Computed values

added Li atom in a-GeO2, EF at midgap / r2SCAN meta-GGA (remark: not checked against measurements; a learned potential made the glass) / minimum-energy charge state q: 1 e
silicon (Fd-3m), Ge_Si at the 90° Shockley partial, Burgers vector 1/6⟨112⟩, line along ⟨110⟩, glide plane (111), core structure: glide set, with the double-period reconstruction, one defect per 15.4 Å of line / HSE06 on r2SCAN geometries (remark: not checked against measurements) / stable q (core site, EF − EV = Eg/2): 0.00 e / lowest-formation-energy charge state in the bulk crystal, EF at midgap: 0.00 e